Q: What does r2SCAN give for the Si-Li pair (Si$_{\mathrm{Ga}}$–Li$_{\mathrm{Ga}}$) in GaN (net charge -1 e) (remark: such values missed their lab check)?
A: The N 1s initial-state CLS (binding-energy scale, perfect-crystal reference) of one atom at a distance of 1.1 Å from the defect centre is -1.06 eV, the N 1s initial-state CLS (binding-energy scale, perfect-crystal reference) of one atom at a distance of 2.0 Å from the defect centre is -0.05 eV, the initial-state E$_{B}$(defective) − E$_{B}$(pristine) for N 1s, averaged over 2 atoms 2.6 Å from the defect center is -1.49 eV, the initial-state E$_{B}$(defective) − E$_{B}$(pristine) for N 1s, averaged over 2 atoms 3.0 Å from the defect center is 0.08 eV and the N 1s initial-state CLS (binding-energy scale, perfect-crystal reference) of one atom at a distance of 3.4 Å from the defect centre is -1.46 eV.

Task: estimate the LAK on r²SCAN geometries result for a Zn atom (neighbours O at 1.92, 2.05 and 2.12 Å; H at 1.63 Å; nearest metal Zn at 2.95 Å; 1.63 Å from the defect) at an O vacancy holding one H (charge +1; as H on metal; the missing O was bonded to 4 Zn; nearest metals Zn at 1.8 Å, Zn at 1.9 Å, Zn at 2.6 Å, Zn at 2.7 Å and Zn at 3.1 Å) in amorphous Ga-Zn oxide (Ga:Zn = 1:5) (remark: such values missed their lab check; a learned potential made the glass).
Answer: ⁶⁷Zn quadrupole coupling constant (C_Q) 22.8 MHz and asymmetry η$_{Q}$ of the quadrupole coupling tensor 0.75

Q: What does LAK on r²SCAN geometries give for an O atom (of a hydroxyl; neighbours Ga at 1.95 Å (which has 4 O), Zn at 2.23 Å (5 O), In at 2.42 Å (5 O); H at 0.984 Å; 0.98 Å from the defect) at an O vacancy holding two H (charge +2; as one H on metal and a hydroxyl; the missing O was bonded to 1 In, 1 Ga and 1 Zn; nearest metals Ga at 2.0 Å, In at 2.2 Å, Zn at 2.2 Å, Ga at 3.2 Å and Ga at 3.8 Å) in a-In–Ga–Zn–O with cation ratio In:Ga:Zn = 1:4:1 (remark: such values missed their lab check; a learned potential made the glass)?
A: The nuclear quadrupole coupling constant C_Q of ¹⁷O is -5.12 MHz and the asymmetry η$_{Q}$ of the quadrupole coupling tensor is 0.73.

Q: What does HSE06 give for near-interface oxygen vacancy in a-ZrO$_{2}$/a-Al$_{2}$O$_{3}$ (a-ZrO$_{2}$ side, 0.6 Å from interface 1, site with 3 Zr nearest neighbors) (remark: one site in one model; not converged with the cell's size; a lower structure may be missing; this method missed its lab check; includes rebonding)?
A: The vertical defect level above the valence band edge of amorphous ZrO$_{2}$, charge state +2 to +1 is 5.01 eV, the ionic relaxation energy in charge state +1 after a vertical transition from charge state +2 is 1.01 eV, the vertical defect level above the valence band edge of amorphous ZrO$_{2}$, charge state +1 to +2 is 2.61 eV, the ionic relaxation energy in charge state +2 after a vertical transition from charge state +1 is 1.39 eV and the ΔQ (+2/+1) is 3.6 amu^½ Å.

Task: estimate the B3LYP-D4/C-PCM result for the fourth transition state in the aqueous cleavage of the Si-O bond of Si(OH)F2-OSiH3 (a cluster model of SiO2) by acid hydrolysis with H3O⁺ (2 further explicit waters, etchant at 1 mol/L, associative path; at this point: Si-O breaks).
Answer: Si-O bond distance (bond to the leaving group) 2.277 Å and magnitude of the unstable-mode frequency 110 1/cm

Task: estimate the r2SCAN result for a Ga atom (bonded to 4 O; 3.07 Å from the defect) at an O vacancy holding two H (charge +2; as one H on metal and a hydroxyl; the missing O was bonded to 2 In and 2 Zn; nearest metals In at 1.9 Å, Zn at 2.1 Å, Zn at 2.2 Å, Ga at 3.1 Å and In at 3.2 Å) in a-In–Ga–Zn–O with cation ratio In:Ga:Zn = 1:1:4 (remark: such values missed their lab check; a learned potential made the glass).
Answer: ⁷¹Ga QCC (C_Q) 13.9 MHz and asymmetry η$_{Q}$ of the quadrupole coupling tensor 0.50

Q: What does r2SCAN give for a hydroxyl's H at an O vacancy holding two H (charge +2) in amorphous In-Zn-O with In:Zn = 2:1 (remark: such values missed their lab check, which had only other elements; a learned potential made the glass; some sites include a lasting rearrangement of the glass)?
A: The ²H nuclear quadrupole coupling constant C_Q (mean absolute value, 8 sites) is 0.248 MHz, the ²H C_Q magnitude (min. of 8 sites) is 0.139 MHz, the magnitude of the ²H NQCC C_Q, highest of 8 sites is 0.304 MHz and the 1σ spread in the magnitude of C_Q(²H) across 8 sites is 0.054 MHz.

Task: estimate the HSE06 result for S migration by the interstitial mechanism in rutile GeO2 (P42/mnm) (path: the lowest for long-range travel along one line, charge 0) (remark: not checked against measurements).
Answer: migration barrier E$_{m}$ 0.79 eV

Task: estimate the r2SCAN result for Mn substituting for Co at the coincidence interface of B20 CoSi(001) with O-terminated α-quartz SiO2(0001) (one solute atom per 1.54 nm², matched at 8:7 surface cells, rotated by 0°, SiO2 strained by 2.9% and 1.8%) (remark: this method missed its lab check; an idealized interface, with no sites tried inside the SiO2; the partner has distorted; r2SCAN probably overstates its magnetism; the host has moments that may be an artifact; the interface was relaxed in a higher electronic state; the conductor would break within itself first; the fracture surfaces are metastable; the bare oxygen-rich face may have a lower form).
Answer: Rice-Wang change in work of separation per solute atom, solute on the CoSi fracture surface (negative if embrittling) -0.06 eV and change in work of separation per unit area, solute on the CoSi fracture surface -0.01 J m-2

Task: estimate the r2SCAN result for a free-standing 0.79 nm diameter [110] nanowire of TaC (Fm-3m) (14 atoms per repeat, as Ta7C7) (remark: magnetic here, unlike the bulk, perhaps spuriously; functionals differ widely on its moments; another spin state competes).
Answer: highest atom-resolved magnetic moment 0.38 μ_B, min. on-site moment μ$_{min}$ (negative if antiparallel to μ$_{max}$) -0.02 μ_B and summed site magnetic moments Σm_i per 14-atom cell 0.79 μ_B

Q: What does RPBE ΔSCF on r²SCAN+rVV10 geometries give for an I atom (bonded to Ti) of intact adsorbed TiI4 on bare CoSi2(111), ending in a Si-Co-Si trilayer (coverage 0.91 per nm²) (remark: not checked against measurements; partly dissociated, with a bond stretched by over 18%; at best metastable, as a reacted form is lower)?
A: The core-level I 3d5/2 binding-energy shift (relative to I bonded to Ti in gaseous titanium tetraiodide, after adding the adsorbate-free surface's work function) is -1.88 eV.

Q: What does HSE06 on r²SCAN geometries give for an O atom (bonded to 2 In and 1 Ga; 3.54 Å from the defect) at interstitial H (charge +1; as a hydroxyl; nearest metals Ga at 2.4 Å, Ga at 2.5 Å, Ga at 2.5 Å, Ga at 2.6 Å and In at 3.2 Å) in amorphous In-Ga-O with In:Ga = 1:1 (remark: such values missed their lab check; a learned potential made the glass)?
A: The nuclear quadrupole coupling constant C_Q of ¹⁷O is 7.22 MHz.

Task: estimate the r2SCAN result for interstitial N in cubic BN (spin magnetic moments of 1 and 0 μB in charge states 0 and -1, respectively) (remark: the carrier changes its orbital on the way; from an extrapolated curve; such barriers missed their lab check, and real ones can be far lower).
Answer: classical hole capture barrier at charge -1 from the configuration coordinate diagram 1.76 eV

Task: estimate the HSE06 ΔSCF on r²SCAN+rVV10 geometries result for a C atom (bonded to H, 2 C and Y; one of 12 alike) of intact adsorbed Y(EtCp)3 on OH-terminated α-cristobalite SiO$_{2}$(101) bearing 4.9 single Si–OH groups per square nanometer (0.61 nm⁻² coverage) (remark: its lab check passed, but had no case like this).
Answer: C 1s binding energy (referenced to the vacuum level of the adsorbate-free surface, calibrated to one measured line) 288.94 eV

Task: estimate the optB86b-vdW on r²SCAN geometries result for vacancy-mediated migration of Be in orthorhombic IrSi (#62) (at a Si lattice site with a paired Si vacancy, cell axes ordered b < a < c) (remark: not checked against measurements).
Answer: vacancy–solute binding energy, positive for attraction 0.11 eV

Task: estimate the r²SCAN+rVV10//rev-vdW-DF2 result for the reaction CH3CH2OH* → CH2CH2OH* + H* on Ir(111) precovered with 1.9 hfac per nm² (1.61 nm² cell, hfac: hexafluoroacetylacetonate) (remark: not checked against measurements).
Answer: reaction energy at infinite separation of the adsorbed species -0.16 eV

Task: estimate the r²SCAN+rVV10 with HSE06 band edges result for interstitial Ar in rhombohedral Bi$_{2}$Te$_{3}$ (μ$_{i}$ = μ$_{i}$(pure element) for every species) (remark: a lower state may be missing; not converged with the cell's size; not checked against measurements).
Answer: defect formation energy at mid-gap 1.91 eV and favoured charge state with the Fermi energy at the middle of the band gap 0.00 e

Task: estimate the HISS result for an As dangling bond (backed by one As, one Ga and one In) with added Cl near the interface of Al2O3 on As-terminated In0.5Ga0.5As(001) (1.3 Å into the In0.5Ga0.5As from interface 2, the lower As-terminated (001) face of In0.5Ga0.5As against Al2O3) (remark: one site in one model; the site was built around H, so may be tight; a lower structure may be missing; the passivant also bonds to other atoms; a nearby site is lower; a lower state of another sort isn't counted; not checked against measurements).
Answer: chlorine binding energy (positive when bound, relative to the free atom) for a charge-conserving reaction at q = 0 2.55 eV and chlorine binding energy referenced to the isolated atom (Fermi energy at the center of the In$_{0.5}$Ga$_{0.5}$As bandgap, positive if favorable) 2.34 eV

Q: What does ωB97M-V//r²SCAN+rVV10 give for Hf(NMe2)4 adsorbed on bare monoclinic ZrO2(001) (0.93 intact molecules per nm²) (remark: not checked against measurements; partly dissociated, with a bond stretched by over 18%; the clean slab may have lower forms)?
A: The adsorption energy (negative if bound) is -5.15 eV.

Q: What does HSE06 on r²SCAN geometries give for Mn replacing Si at a full screw dislocation in cubic Si (#227) (Burgers vector 1/2⟨110⟩, line along ⟨110⟩, core structure: glide set, reconstructed with a double period, one defect per 15.4 Å of line) (remark: not checked against measurements)?
A: The ground-state charge of the core-segregated defect with E$_{F}$ at the middle of the band gap is 0.00 e, the lowest-formation-energy charge state in the bulk crystal, E$_{F}$ at midgap is 0.00 e, the charge transition level ε(+1/0) in the bulk, relative to the VBM is 0.26 eV, the charge transition level ε(0/-1) in the bulk, relative to the VBM is 0.61 eV and the charge transition level ε(-1/-2) in the bulk, relative to the VBM is 1.00 eV.

Q: What does r²SCAN+rVV10 give for Si$_{0.5}$Ge$_{0.5}$(100)-2×1 with one H per dimer atom, post-adsorption of 3.3 HCl/nm² (1.23 nm² surface cell) (remark: a rebuilt layer, which a real surface needn't reach; one random arrangement of the alloy)?
A: The mean H-Si bond length for added H bonded to 1 Si is 1.485 Å.

Q: What does r²SCAN+rVV10 give for the etch step (*N)2SiF2 + HF(g) + HF(g) → (*N)SiF3 + *NH + HF(g) (HF breaking the Si-N back bond, with a second HF as the proton's relay; once the site has reacted with 1 HF) on amorphous Si3N4 with 4.3 NH2 and 4.3 NH per nm² (at the Si that starts bonded to F at 1.59, F at 1.61, N at 1.73 and N at 1.75 Å, whose 1.73 Å bond breaks, 1.16 nm² cell) (remark: not checked against measurements; a proton is already shared or passed in the adsorbed state; one patch of a glass that a learned potential made; one site of one small amorphous model; the surface is metastable, as it has a lower form)?
A: The simultaneous adsorption energy of both reactant molecules (below zero when bound) is -1.69 eV.

Q: What does PBEsol ΔSCF on r²SCAN+rVV10 geometries give for a Si atom (bonded to 2 H and 2 Cl) of intact adsorbed SiH2Cl2 on clean amorphous Al$_{2}$O$_{3}$ surface (0.90 nm⁻² coverage) (remark: not checked against measurements; one small patch, and a learned potential made the glass; at best metastable, as a reacted form is lower)?
A: The ΔBE(Si 2p3/2) vs. Si bonded to 2 H and 2 Cl in SiH$_{2}$Cl$_{2}$(g) is -0.15 eV.

Q: What does optB86b-vdW give for 6-layer MoS$_{2}$ stacked AbA BcB AbA CaC BcB CaC from bottom to top (stacking written from the bottom layer up, anion sites capitalized) (remark: not checked against measurements)?
A: The van der Waals gap between the facing atomic planes of layers 1 and 2 from the bottom is 3.037 Å, the van der Waals gap between the facing atomic planes of layers 2 and 3 from the bottom is 3.036 Å, the van der Waals gap between the facing atomic planes of layers 3 and 4 from the bottom is 3.035 Å, the van der Waals gap between the facing atomic planes of layers 4 and 5 from the bottom is 3.036 Å and the van der Waals gap between the facing atomic planes of layers 5 and 6 from the bottom is 3.038 Å.